[r2SCAN+rVV10] adsorbate-free (111) surface of CoSi2 with Si/Co/Si as its top three atomic layers, surface Si atom (bonded to 3 Co and Si, and to N of the adsorbate; 0.1 Å above the adsorbate-free surface's top heavy atom) beside intact adsorbed Zr(NEtMe)4, surface coverage 0.91 nm⁻²: smallest bonded Si–Co distance = 2.27 Å, max. Si-Co bond distance = 2.30 Å, d(Si–Si) = 2.61 Å, surface–adsorbate Si–N bond length = 1.87 Å